Simulation summary

DD-RSH-CAM predicts that N on O's site in Sr3ZnPdO6 [R-3c] (remark: further charges may be stable) has an ε(2+/0) − E_v of 1.85 eV, an E_c − ε(2+/0) of 3.47 eV, an ε(0/-) − E_v of 3.16 eV and an E_c − ε(0/-) of 2.17 eV.
r2SCAN gives the (102) surface plane of AgCuIn2S4 (silver copper indium sulfide) [I-4] (S-terminated, with AgCuIn2S3 beneath, from the bulk band edges) an ionization energy of 5.43 eV.
r2SCAN gives a random substitutional alloy of Hf2Ge0.25Ni0.75 [I4/mcm] a heat of formation of -0.39 eV/atom.
HSE06 gives AgSbI [P-1] a computed band gap energy E_g of the free-standing monolayer of 1.44 eV.
HSE06 predicts that B-site Be in Cu2AlBS4 [I-4] has an ε(0/-) − E_v of 0.37 eV and an E_c − ε(0/-) of 2.64 eV.
r2SCAN+rVV10 with HSE06 band edges gives a Te interstitial in YAgTe2 (yttrium silver telluride) [P-421m] (in the growth regime where the defect forms most readily) a formation energy at the VBM for charge state +4 of 2.44 eV, a formation energy at the VBM for charge state +3 of 1.89 eV, a formation energy at the VBM for charge state +2 of 1.54 eV, a formation energy at the VBM for charge state 0 of 1.47 eV, a formation energy at the VBM for charge state -1 of 2.60 eV and a formation energy at the VBM for charge state -2 of 4.02 eV.
DD-RSH-CAM gives Ba-site K in BaZnAsF [P4/nmm] an ε(0/-) − E_v of 0.04 eV and an E_c − ε(0/-) of 1.42 eV.
HSE06 predicts that O-site N in YBO2Se [Cmc21] (on the 4a site, fractional coordinates 0, 0.03, 0.08) has an ε(0/-) − E_v of 0.12 eV and an E_c − ε(0/-) of 3.16 eV.